DFT results

LiTiRhSn (space group F-43m) | PET-OMAD-S (machine-learned potential) | atomic volume 15.1 Å³ per atom
Gd3GaO (space group Pm-3m), -1.2% uniaxial strain along [001] | r²SCAN (remark: not the ground state) | atomic volume 21.5 Å³ per atom